Computed values

| Crystal | System | Method | Remark | Result |
|---|---|---|---|---|
| [Pd(C3H3O4)(H2O)3]⁺ cation in water | square planar, singlet, ligand bound by 1 carboxyl O, protonated at carboxyl O; ligand, in any protonation state: malonate | B3LYP-D4/C-PCM with no outer waters | - | bond length r(Pd–O) to the ligand's carboxyl group 1.999 angstrom; shortest palladium–water bond length 2.035 angstrom; longest Pd–water bond distance 2.063 angstrom |
| wurtzite zinc oxide | Pd_Zn defect, charge +1, spin 3/2, about C3v symmetry, nucleus: O with 3 Zn at 2.01 to 2.02 Å and 1 Pd at 2.03 Å, 2.03 Å from the atom with the most spin, mean of 3 alike | HSE06 | - | p contribution to the site's PAW-sphere spin magnetisation 0.256 electrons |
| the reaction NiCp(NO)* → Ni(cyclo[CCHCHCHCH])(NO)* + H* on Ni/Si-terminated NiSi(111) precovered with 1.9 (Cp) per nm² | 1.54 nm² cell | r²SCAN+rVV10//rev-vdW-DF2 | the same calculation in rev-vdW-DF2 missed its lab check on clean surfaces' barriers; the clean surface's cell may differ in width | ETS(covered) − ETS(clean), both relative to the gas phase 0.05 eV |
| additional aluminum atom in the amorphous As2Se3 matrix | charge state +3, EF at midgap, averaged over the lowest-energy site of each cell | DD-PBE0 on r²SCAN geometries | not checked against measurements; a learned potential made the glass; the guest binds to a flaw of the glass in some cells | E_sol (ref. free Al atom) -3.51 eV |